Calculated properties

Hf$_{2}$ZrNbS$_{8}$ (P-4m2) was studied in MACE-MPA-0 (machine-learned potential), where its ΔH$_{f}$ equals -1.13 eV per atom.